We ran HSE06 on an O vacancy with added 2 H near the interface of amorphous HfO2 on amorphous SiO2 (2.7 Å into the amorphous HfO2 from interface 1) (remark: one site in one model; includes a wider rearrangement of the stack; a lower structure may be missing; not checked against measurements) and found that its BE (positive if bound) vs. 2 separate interstitial H 3.8 Å into a-HfO2, EF at the a-HfO2 gap centre is -1.30 eV.